Calculated properties

| formula | system | theory | remark | vertical transition level relative to the a-InGaZnO$_{4}$ valence band maximum, q = -1 → -2 [eV] | Franck-Condon shift in the final state of the -1 → -2 charge transition [eV] | vertical transition level relative to the a-InGaZnO$_{4}$ valence band maximum, q = -2 → -1 [eV] | Franck-Condon shift in the final state of the -2 → -1 charge transition [eV] | ΔQ (-1/-2) [amu^½ Å] |
|---|---|---|---|---|---|---|---|---|
| interstitial O near the interface of amorphous SiO2 on amorphous InGaZnO4 | 3.7 Å into the amorphous InGaZnO4 from interface 1, bonded to 1 O at charge +2, bonded to 2 Ga + 1 In at charge -2 | HSE06 | one site in one model; a metastable level; the glass itself may hold the carrier; includes a wider rearrangement of the stack; not converged with the cell's size; its depth differs with its charge; this method missed its lab check; includes rebonding | 3.55 | 1.86 | 0.19 | 1.50 | 9.2 |